Computed values

Ga2AlP2As [P-3m1], at 6 GPa by HSE03 -> lowest optical phonon frequency at Γ (imaginary shown as negative) 91.46 cm^-1
AgAlLiSc [F-43m] by HSE -> lowest optical phonon frequency at Γ (imaginary shown as negative) 181.2 cm^-1
Al6RuZn2 [P-62m] by r2SCAN+SOC -> volume per atom 15.1 Å^3/atom
AlCdCuS3 [Cm] by LDA -> calculated minimum vertical band gap 0.578 eV
As2CaIr2 [I4/mmm], on the lattice of SrIr2As2 by HSE -> electronic density of states near the Fermi level (within about 0.2 eV) 0.333 states/eV per atom
Al5AsSb4 [I-4m2] by GGA-PBEsol -> harmonic average of the effective mass of holes over crystal directions 0.184 m₀, shear modulus (VRH average) 30.45 GPa, VRH Young's modulus 77.48 GPa, C11 103.3 GPa, C12 24.70 GPa
AgF6RbTi [P312] by DD-RSH-CAM -> calculated band-gap energy 9.12 eV
CNNbRu [Amm2] by HSE -> calculated band-gap energy 0.00 eV
AuCuTa [P-6m2] by r2SCAN+rVV10 -> volume per atom 15.2 Å^3/atom
KLiSe [P4/nmm] by GGA-PBEsol -> E_f -1.22 eV per atom
C4MoSi2W [P3m1] by HISS -> calculated band-gap energy 0.00 eV
LiN9Na2 [C2/m] by r²SCAN -> volume per atom 12.9 Å^3/atom
GaSb2ScTe6 [R3m] by r2SCAN+rVV10 -> mass per unit volume 6.106 g/cm³, nearest-neighbor distance averaged over all atoms 2.924 angstrom, lattice constant a 4.170 angstrom, unit cell dimension c 60.88 angstrom, average distance from the Ga site to its 6 nearest neighbors 2.929 angstrom
AuNiTi2 [P4mm], +2.4% biaxial strain in the (100) plane by GGA-PBEsol -> electronic density of states near the Fermi level (within about 0.2 eV) 0.770 states/eV per atom, average Fermi velocity 2.872 10⁵ m/s, E(ε) − E(0) 9.236 meV/atom, mean biaxial stress (tension positive) 4.114 GPa
Sr3Zn3BiAs2H3 [R3], at 7.5 GPa by GGA-PBEsol (remark: without LO-TO splitting) -> maximum zone-center phonon frequency (no LO-TO splitting) 1284 cm^-1
AsI2Mg4P [P2/m] by HSE -> E_f -0.87 eV per atom
gamma-InSe [R3m], +2.4% biaxial strain in the (0001) plane, other dimensions held by r2SCANh -> calculated band-gap energy 0.86 eV; vs expt.: unstrained InSe (γ, R3m): band gap = 1.29 eV
AlNiRuTi [F-43m] by GGA-PBEsol -> electronic density of states near the Fermi level (within about 0.2 eV) 0.736 states/eV per atom, average Fermi velocity 3.295 10⁵ m/s, polarization-averaged intraband plasma energy 4.264 eV, orientation-averaged ρλ product 9.607 10⁻¹⁶ Ω m²
IrNi [Pmmn] by AM05 -> electronic density of states near the Fermi level (within about 0.2 eV) 1.214 states/eV per atom, average Fermi velocity 2.878 10⁵ m/s, shear modulus (VRH average) 148.1 GPa, VRH Young's modulus 382.9 GPa, Poisson's ratio ν_H in the Hill approximation 0.292, polycrystalline P-wave velocity 5.458 km/s
RhPdZnAl [P4mm], on the lattice of RhPdZnGa by GGA-PBEsol -> intrinsic resistivity at 300 K 7.7 μΩ·cm
HfPt2 [I4/mmm] by GGA-PBEsol -> C13 166.3 GPa, C33 331.2 GPa, C44 76.70 GPa, polarization-averaged intraband plasma energy 4.842 eV, bare in-plane plasma frequency ω_p,ab 5.125 eV, bare c-axis plasma frequency ω_p,c 4.217 eV
N2Sr3 [P-3m1] by LDA -> electronic density of states near the Fermi level (within about 0.2 eV) 0.828 states/eV per atom
LiGaSTe [I212121] by GGA-PBEsol -> bulk modulus B 36 GPa
Pd3Si2 [R-3m], +2.4% biaxial strain in the (0001) plane by GGA-PBEsol (remark: doubtful) -> E(ε) − E(0) 11.80 meV/atom